Computed values

Be3Se2Te4Zn3 (space group P1) by PBEsol (remark: doubtful: it relaxed to a cell whose proportions differ from the given one's by over 8%) -> mean clamped-ion dielectric constant 7.829, zero-frequency electronic refractive index (directional average) 2.798
K2O6Rb2SSe (space group P3m1) by LDA -> mean clamped-ion dielectric constant 2.606, zero-frequency electronic refractive index (directional average) 1.614, double refraction (ne − no) -0.034
Ba2Mg2O2SeTe (space group P3m1) by SOGGA -> mean clamped-ion dielectric constant 4.780, zero-frequency electronic refractive index (directional average) 2.186, double refraction (ne − no) -0.145
BiMg2PRb2 (space group P4mm) by PBEsol (remark: doubtful) -> mean clamped-ion dielectric constant 8.706, orientation-averaged phonon thermal conductivity at 300 K 1.925 W/m-K, 300 K lattice thermal conductivity (LTC) transverse to the c axis 2.504 W/m-K, c-axis lattice thermal conductivity at 300 K 0.768 W/m-K, directionally averaged lattice thermal conductivity at 300 K without isotope scattering 1.942 W/m-K, zero-frequency electronic refractive index (directional average) 2.951
zincblende CdS, under uniaxial strain of +2.4% in the [111] direction, other dimensions fixed by r²SCAN+D4 -> mean clamped-ion dielectric constant 5.526, zero-frequency electronic refractive index (directional average) 2.351 [experiment: unstrained CdS (hawleyite, F-43m): refractive index 2.5 (at 589 nm); unstrained CdS (zincblende, F-43m): electronic permittivity 5.27]
MgCd3Se4 (space group Pmm2) by PBEsol (remark: doubtful) -> mean clamped-ion dielectric constant 6.834, zero-frequency electronic refractive index (directional average) 2.614
AsNSr2Zn (space group P2_1/m) by PBEsol (remark: doubtful) -> mean clamped-ion dielectric constant 8.991, orientation-averaged phonon thermal conductivity at 300 K 3.346 W/m-K, directionally averaged lattice thermal conductivity at 300 K without isotope scattering 3.370 W/m-K, zero-frequency electronic refractive index (directional average) 2.998
AlCaCl5FIn (space group P1) by PBEsol -> mean clamped-ion dielectric constant 3.235, zero-frequency electronic refractive index (directional average) 1.799
CdSnGeZnO4 (space group Pm) by r²SCAN+D3(BJ) (remark: doubtful) -> mean clamped-ion dielectric constant 8.332, zero-frequency electronic refractive index (directional average) 2.887
CdGa2Se4 (space group P-42m) by BLYP (remark: doubtful) -> mean clamped-ion dielectric constant 7.423, zero-frequency electronic refractive index (directional average) 2.724 [experiment: CdGa2Se4 (I-4): electronic permittivity 6.2 (along c)]
CdGa2O4 (space group P-42m), +1.2% biaxial strain in the (001) plane by LDA -> mean clamped-ion dielectric constant 4.032, zero-frequency electronic refractive index (directional average) 2.008
CdS5SeZn5 (space group P3m1) by PBEsol (remark: doubtful) -> mean clamped-ion dielectric constant 6.370, orientation-averaged phonon thermal conductivity at 300 K 10.33 W/m-K, 300 K lattice thermal conductivity (LTC) transverse to the c axis 11.78 W/m-K, c-axis lattice thermal conductivity at 300 K 7.443 W/m-K, directionally averaged lattice thermal conductivity at 300 K without isotope scattering 10.83 W/m-K, zero-frequency electronic refractive index (directional average) 2.524
CsGaS2 (space group C2) by r²SCAN+D3(BJ)-ATM -> mean clamped-ion dielectric constant 3.228, zero-frequency electronic refractive index (directional average) 1.796
Ca2SnO4 (space group Pbam) by PBEsol -> mean clamped-ion dielectric constant 4.012, zero-frequency electronic refractive index (directional average) 2.003
La4O9Sr3 (space group R3) by r2SCAN -> mean clamped-ion dielectric constant 3.791, zero-frequency electronic refractive index (directional average) 1.947, double refraction (ne − no) -0.011
O2Si (space group C2), under uniaxial strain of +1.5% in the [100] direction by EV93 -> mean clamped-ion dielectric constant 2.009, zero-frequency electronic refractive index (directional average) 1.417 [experiment: unstrained O2Si (amorphous): electronic permittivity 2.098 (extrapolated from visible refractive index, refractive index dispersion); unstrained O2Si (tridymite): refractive index 1.47 (average)]